Simulation summary

Compound & Space group & System & Functional & Remark & Result & expt. \\
\hline
CaCoGa & P4/nmm & - & r2SCAN & - & fastest magnon speed 84 km/s & - \\
KNa3Cu2P2 & Pm & - & r²SCAN shifted to the HSE06 gap & - & direct absorption at 589 nm 11 per μm & - \\
Zn2SiO4 phase II & - & - & GW (G0W0 from r²SCAN) & - & theoretical least direct gap 5.89 eV; quasiparticle weight at valence top 0.79; quasiparticle weight at conduction bottom 0.85; theoretical band gap with spin-orbit coupling 5.84 eV; theoretical least direct gap with spin-orbit coupling 5.89 eV & Zn2SiO4 (willemite, R-3): band gap 5.4 eV \\
luzonite-type InGa3As4 & - & native gallium interstitial (Ga_{i}) & HSE06 & - & transition level above valence band (+1/0) 1.00 eV; transition level below conduction band (+1/0) 0.00 eV & - \\
SrB2C2 & I4/mcm & valence-band holes & HSE06 + SOC & - & highest power factor over relaxation time (300 K) 17 ×10¹⁰ W/(m K² s); highest power factor over relaxation time (600 K) 58 ×10¹⁰ W/(m K² s); highest power factor over relaxation time (900 K) 99 ×10¹⁰ W/(m K² s) & - \\
Li4UO5 & I4/m & U vacancy & r²SCAN with HSE06 band edges & - & unpaired electrons (charge +2) 4 & - \\
Ti3Mn8Al & P3m1 & - & r2SCAN & - & energy above hull 35 meV/atom & - \\
HfZr6Nb & Amm2 & - & r2SCAN & - & elastic constant (C44) 18.2 GPa & - \\
Cu2ZrTeSeS & C2/m & - & HSE06 + SOC & - & undoped conductivity over relaxation time (best conducting, 300 K) 6.5e-06 ×10¹⁸ per Ω m s; undoped conductivity over relaxation time (second, 300 K) 1.7e-06 ×10¹⁸ per Ω m s; undoped conductivity over relaxation time (third, 300 K) 7.8e-07 ×10¹⁸ per Ω m s & - \\
Mg2FeRh5Si2 & P4/mbm & - & r²SCAN + SOC & - & magnetic anisotropy constant -0.086 MJ/m³; magnetic anisotropy energy -0.077 meV per magnetic atom & - \\
Li7NbO6 & R3 & chlorine on the oxygen site (Cl_{O}), Wyckoff position 9b at (0.05, 0.35, 0.93) & r²SCAN with HSE06 band edges & further charges may be stable; The perfect crystal gains by a distortion that a defect or a carrier set off in another calculation, so it is probably unstable at 0 K, and these numbers are for the undistorted form & transition level below conduction band (+1/0) 0.77 eV & - \\
Cr(110)–rutile-structured TiO2(110) interface & - & - & r²SCAN+rVV10 & this method failed a lab check: a work of adhesion's change between two substrates & work of separation 1.90 J/m²; work of adhesion (at most twice the metal's surface energy) 1.90 J/m²; contact angle 113 degrees & - \\
Bi2Ti2O7 & C2/m & antisite bismuth on the titanium sublattice (Bi_{Ti}), at the defect's most favorable μ limit & r²SCAN with HSE06 band edges & further charges may be stable & formation energy with Fermi level in mid gap 0.86 eV & - \\
elpasolite Cs2NaPuCl6 & - & - & r²SCAN+rVV10 & - & nearest neighbours (Na–Cl) 2.69 Å; nearest neighbours (Pu–Cl) 2.69 Å; nearest neighbours (Cs–Cl) 3.81 Å & - \\
Sr2YTaO6 & P21/c & tungsten on the tantalum site (W_{Ta}), at the defect's most favorable μ limit & r²SCAN with HSE06 band edges & further charges may be stable & formation energy with Fermi level in mid gap -0.95 eV & - \\
BaGeTeO6 & P312 & Sm on Ba's site, in the growth that favours it most & r²SCAN with HSE06 band edges & - & formation energy with Fermi level in mid gap 0.70 eV & - \\
Hg4CdS5 & P3m1 & electrons & r²SCAN + SOC & The undoped crystal's own electrons and holes change the coefficient by 10 μV/K or more up to 10¹⁸ per cm³ at 600 K and up to 10¹⁹ at 900 K, and the second set's often at heavier doping and lower temperature too. Those values hang on the gap, and on giving electrons and holes the same relaxation time. r2SCAN usually makes a gap too narrow & highest power factor over relaxation time (300 K) 0.58 ×10¹⁰ W/(m K² s); highest power factor over relaxation time (600 K) 1.6 ×10¹⁰ W/(m K² s); highest power factor over relaxation time (900 K) 3.0 ×10¹⁰ W/(m K² s) & - \\
MgBeS2 & I-42d & - & r2SCAN & signs depend on the cell's orientation & electrons' part of the Pockels coefficient (r41) -0.43 pm/V; electrons' part of the Pockels coefficient (r63) -0.43 pm/V & - \\
epsilon-InSe & - & valence-band holes & r²SCAN + SOC & The undoped crystal's own electrons and holes change the coefficient by 10 μV/K or more up to 10¹⁸ per cm³ at 900 K, and the second set's often at heavier doping and lower temperature too. Those values hang on the gap, and on giving electrons and holes the same relaxation time. r2SCAN usually makes a gap too narrow. HSE06 gives these bands a gap of 1.13 eV & highest power factor over relaxation time (900 K) 22 ×10¹⁰ W/(m K² s) & - \\
CaCuN & P42/mmc & holes & HSE06 + SOC & - & highest power factor over relaxation time (300 K) 43 ×10¹⁰ W/(m K² s); highest power factor over relaxation time (600 K) 86 ×10¹⁰ W/(m K² s); highest power factor over relaxation time (900 K) 110 ×10¹⁰ W/(m K² s) & - \\
Sc4FePt3 & P4/mmm & - & r2SCAN & - & field gradient Vzz (Fe) -0.84 ×10²¹ V/m² & - \\
InGa3O6 & P-1 & iron on the gallium site (Fe_{Ga}), 2i, frac. coords. 0.42 0.69 0.82, growth conditions minimizing the defect's E_form & r²SCAN with HSE06 band edges & - & formation energy with Fermi level in mid gap 0.22 eV & - \\
Lu2WO6 & P212121 & interstitial W, in the growth that favours it most & r²SCAN with HSE06 band edges & further charges may be stable; From another starting structure this defect rearranged the whole cell, so a lower form exists, its energies are upper limits, and its levels may be wrong & formation energy with Fermi level in mid gap 0.36 eV & - \\
Mg6IrBi2 & Immm & 193Ir Mössbauer spectrum & r²SCAN+rVV10 & - & quadrupole splitting (Ir) -3.55 mm/s; field gradient Vzz (Ir) -22.5 ×10²¹ V/m²; field gradient's asymmetry (Ir) 0.37 & - \\